Simulation summary

1. Li adatom on suspended graphene with a V4 vacancy (a C atom plus its three nearest neighbours), at the transition state for crossing the sheet: r²SCAN+rVV10 distance from the sheet's mid-plane 0.00 Å, net Bader charge of Li 0.92 e, Hirshfeld moment on Li 0.00 μ_B, M_tot 0 μ_B, shortest Li–C distance d_min 2.27 Å, energy penalty for distorting the sheet 0.05 eV
2. Ti (single atom) / free-standing pristine 1L 1H-WS2, at the transition state for crossing the sheet: r²SCAN+rVV10 distance from the sheet's mid-plane 0.01 Å, net Bader charge of Ti 1.41 e, Hirshfeld moment on Ti 0.00 μ_B, M_tot 0 μ_B, shortest Ti–S distance d_min 2.28 Å, shortest Ti–W distance d_min 2.46 Å
3. one indium adatom on unsupported graphene with a 555–777 reconstructed divacancy, at the transition state for crossing the sheet: r²SCAN+rVV10 distance from the sheet's mid-plane 0.39 Å, net Bader charge of In 1.28 e, shortest In–C distance d_min 1.97 Å, energy penalty for distorting the sheet 9.18 eV
4. one Sb atom on a free-standing h-BN monolayer with a four-atom vacancy (one B atom plus its three nearest neighbors removed), at its landing site: r²SCAN+rVV10 (remark: this method missed its lab check) distance from the sheet's mid-plane 1.82 Å
5. one Zr atom on suspended single-layer 1H-MoS2 with two vertically aligned S vacancies, one per face, at its landing site: r²SCAN+rVV10 (remark: this method missed its lab check) distance from the sheet's mid-plane 1.98 Å
6. one Ta atom on free-standing monolayer 1H-MoS2 with a vacancy of one Mo and all its six S neighbours, where it lands: r²SCAN+rVV10 (remark: this method missed its lab check) distance from the sheet's mid-plane 0.65 Å
7. one sodium adatom on unsupported graphene with a 555–777 reconstructed divacancy, at the transition state for crossing the sheet: r²SCAN+rVV10 distance from the sheet's mid-plane 0.00 Å, net Bader charge of Na 0.79 e, Hirshfeld moment on Na 0.00 μ_B, M_tot 0 μ_B, shortest Na–C distance d_min 1.79 Å, energy penalty for distorting the sheet 2.99 eV
8. one platinum atom on an unsupported 1H-WSe2 monolayer with two neighbouring columns of selenium removed, at the transition state for crossing the sheet: r²SCAN+rVV10 distance from the sheet's mid-plane 0.14 Å, net Bader charge of Pt -0.88 e, Hirshfeld moment on Pt 0.00 μ_B, M_tot 0 μ_B, shortest Pt–W distance d_min 2.34 Å, energy penalty for distorting the sheet 3.20 eV
9. one Au atom on free-standing monolayer 1H-WS2 with two neighbouring empty S columns, at the transition state for passing through: r²SCAN+rVV10 distance from the sheet's mid-plane 0.00 Å, net Bader charge of Au -0.41 e, Hirshfeld moment on Au 0.07 μ_B, M_tot 1 μ_B, shortest Au–W distance d_min 2.34 Å, energy penalty for distorting the sheet 2.45 eV
10. isolated Pd atom on substrate-free 1T-PtS2 single layer with a cross-layer S vacancy pair on nearest-neighbour top and bottom sites, at the transition state for crossing the sheet: r²SCAN+rVV10 distance from the sheet's mid-plane 0.58 Å, net Bader charge of Pd 0.30 e, Hirshfeld moment on Pd 0.00 μ_B, M_tot 0 μ_B, shortest Pd–S distance d_min 2.28 Å, shortest Pd–Pt distance d_min 2.53 Å
11. Ni adatom on free-standing 1H-phase MoS2 monolayer under 6% biaxial tension with a top-face and a bottom-face S vacancy placed as close as possible, at its landing site: r²SCAN+rVV10 (remark: this method missed its lab check) distance from the sheet's mid-plane 0.29 Å
12. Nb (single atom) / free-standing pristine 1L 1H-MoTe2, at the transition state for crossing the sheet: r²SCAN+rVV10 (remark: the top is a crossing of two electronic states) distance from the sheet's mid-plane 2.41 Å, net Bader charge of Nb 0.85 e, shortest Nb–Mo distance d_min 2.58 Å, shortest Nb–Te distance d_min 2.58 Å, energy penalty for distorting the sheet 3.21 eV
13. one Cr atom on free-standing graphene with a divacancy whose 4 rim atoms are each terminated by one H, at its energetically most favourable site: r²SCAN+rVV10 (remark: a lower state that displaces an atom of the sheet isn't counted) distance from the sheet's mid-plane 0.52 Å, net Bader charge of Cr 1.16 e, shortest Cr–H distance d_min 1.89 Å, shortest Cr–C distance d_min 2.03 Å
14. single Re atom on free-standing graphene with a four-atom hole made by removing one C and the three atoms bonded to it, whose 6 rim atoms each carry one H, at the transition state for crossing the sheet: r²SCAN+rVV10 distance from the sheet's mid-plane 0.10 Å, net Bader charge of Re 1.11 e, Hirshfeld moment on Re 1.31 μ_B, M_tot 1 μ_B, shortest Re–H distance d_min 1.63 Å, shortest Re–C distance d_min 1.93 Å
15. one Mg atom on free-standing monolayer h-BN with a four-atom hole (one N and its three neighbours) whose 6 rim atoms are replaced by O, at the transition state for passing through: r²SCAN+rVV10 (remark: the saddle is unconfirmed) distance from the sheet's mid-plane 0.00 Å, net Bader charge of Mg 0.54 e, Hirshfeld moment on Mg 0.00 μ_B, M_tot 0 μ_B, shortest Mg–O distance d_min 2.55 Å, shortest Mg–B distance d_min 2.95 Å
16. isolated Mn atom on substrate-free 1T-SnS2 single layer with a cross-layer S vacancy pair on nearest-neighbour top and bottom sites, at the transition state for crossing the sheet: r²SCAN+rVV10 distance from the sheet's mid-plane 0.28 Å, net Bader charge of Mn 0.74 e, Hirshfeld moment on Mn 3.71 μ_B, M_tot 3 μ_B, shortest Mn–S distance d_min 2.15 Å, shortest Mn–Sn distance d_min 2.58 Å
17. one Ni atom on free-standing monolayer 1T-PtS2 with two S vacancies, one in each face and as close as they can be, at the transition state for passing through: r²SCAN+rVV10 distance from the sheet's mid-plane 1.59 Å, net Bader charge of Ni 0.56 e, Hirshfeld moment on Ni 1.06 μ_B, M_tot 2 μ_B, shortest Ni–Pt distance d_min 2.41 Å, shortest Ni–S distance d_min 2.46 Å
18. Al single atom on pristine 1T-phase HfSe2 monolayer, free-standing, at the transition state for crossing the sheet: r²SCAN+rVV10 distance from the sheet's mid-plane 0.00 Å, net Bader charge of Al 2.16 e, shortest Al–Se distance d_min 2.33 Å, shortest Al–Hf distance d_min 2.63 Å, energy penalty for distorting the sheet 5.80 eV
19. one Zn atom on free-standing graphene with a single C vacancy whose 3 rim atoms are replaced by N, at the transition state for passing through: r²SCAN+rVV10 distance from the sheet's mid-plane 0.04 Å, net Bader charge of Zn 1.18 e, Hirshfeld moment on Zn 0.00 μ_B, M_tot 0 μ_B, shortest Zn–N distance d_min 1.72 Å, energy penalty for distorting the sheet 1.66 eV
20. one Ta atom on suspended single-layer 1H-MoTe2 with two vertically aligned Te vacancies, one per face, at the transition state for crossing the sheet: r²SCAN+rVV10 distance from the sheet's mid-plane 1.50 Å, net Bader charge of Ta 0.84 e, Hirshfeld moment on Ta 0.02 μ_B, M_tot 1 μ_B, shortest Ta–Mo distance d_min 2.44 Å, shortest Ta–Te distance d_min 2.75 Å
21. Re (single atom) / free-standing pristine 1L 1H-MoSe2, at its landing site: r²SCAN+rVV10 (remark: this method missed its lab check) distance from the sheet's mid-plane 2.65 Å
22. one Li atom on suspended single-layer 1H-TaS2 containing one Ta vacancy, at its landing site: rev-vdW-DF2 (remark: the same calculation in r2SCAN+rVV10 missed its lab check) distance from the sheet's mid-plane 2.46 Å
23. single Cu adatom on a free-standing pristine InSe monolayer, at its energetically most favourable site: r²SCAN+rVV10 distance from the sheet's mid-plane 0.42 Å, net Bader charge of Cu -0.17 e, Hirshfeld moment on Cu 0.08 μ_B, M_tot 1 μ_B, shortest Cu–Se distance d_min 2.50 Å, shortest Cu–In distance d_min 2.69 Å
24. one Na atom on free-standing monolayer h-BN with a four-atom hole (one B and its three neighbours), where it lands: r²SCAN+rVV10 (remark: this method missed its lab check) distance from the sheet's mid-plane 1.33 Å
25. isolated Pb atom on substrate-free 1T-PtS2 single layer with a cross-layer S vacancy pair on nearest-neighbour top and bottom sites, at the transition state for crossing the sheet: r²SCAN+rVV10 distance from the sheet's mid-plane 0.17 Å, net Bader charge of Pb 0.93 e, Hirshfeld moment on Pb 0.01 μ_B, M_tot 0 μ_B, shortest Pb–Pt distance d_min 2.57 Å, shortest Pb–S distance d_min 2.60 Å
26. one Li atom on free-standing monolayer 1H-MoS2 with two S vacancies, one in each face and as close as they can be, at the transition state for passing through: r²SCAN+rVV10 (remark: the path crosses beside the opening) distance from the sheet's mid-plane 0.00 Å, net Bader charge of Li 0.80 e, Hirshfeld moment on Li 0.01 μ_B, M_tot 1 μ_B, shortest Li–Mo distance d_min 2.16 Å, shortest Li–S distance d_min 2.33 Å
27. isolated Fe atom on substrate-free 1T-PtS2 single layer with a cross-layer S vacancy pair on nearest-neighbour top and bottom sites, at the transition state for crossing the sheet: r²SCAN+rVV10 distance from the sheet's mid-plane 0.19 Å, net Bader charge of Fe 1.09 e, Hirshfeld moment on Fe 3.37 μ_B, M_tot 4 μ_B, shortest Fe–S distance d_min 2.21 Å, shortest Fe–Pt distance d_min 2.40 Å
28. one Ir atom on free-standing single-layer h-BN with a tetravacancy (one N and its three neighbours) having 6 H-terminated rim atoms, one H each, at its landing site: r²SCAN+rVV10 (remark: this method missed its lab check) distance from the sheet's mid-plane 1.85 Å
29. one W atom on suspended single-layer 1H-MoTe2 with two vertically aligned Te vacancies, one per face, at the transition state for crossing the sheet: r²SCAN+rVV10 (remark: the top is a crossing of two electronic states) distance from the sheet's mid-plane 1.57 Å, net Bader charge of W 0.29 e, Hirshfeld moment on W 0.63 μ_B, M_tot 0 μ_B, shortest W–Mo distance d_min 2.36 Å, shortest W–Te distance d_min 2.70 Å
30. one K atom on free-standing monolayer 1H-MoS2 with a 21.8° tilt boundary of pentagons and heptagons, with Mo-Mo bonds, where it lands: r²SCAN+rVV10 (remark: this method missed its lab check) distance from the sheet's mid-plane 3.54 Å
31. one Pd atom on free-standing monolayer h-BN with a single B vacancy, at 2% biaxial tension, where it lands: r²SCAN+rVV10 (remark: this method missed its lab check) distance from the sheet's mid-plane 1.13 Å
32. Na (single atom) / free-standing pristine 1L 1H-WS2, at the transition state for crossing the sheet: r²SCAN+rVV10 distance from the sheet's mid-plane 0.00 Å, net Bader charge of Na 0.77 e, Hirshfeld moment on Na 0.01 μ_B, M_tot 1 μ_B, shortest Na–W distance d_min 2.27 Å, shortest Na–S distance d_min 2.34 Å